| Crystal | Space group | Case | Method | Remark | Result |
|---|---|---|---|---|---|
| CdSn3Se2Te2 | R3m, #160 | - | LDA | doubtful: it includes the strain energy of another functional's geometry | heat of formation -0.37 eV per atom |
| Zr3S3Se2Te | P3m1, #156 | -0.8% biaxial strain in the (0001) plane | GFN1-xTB (tight binding) | - | calculated electronic band gap 0.00 eV |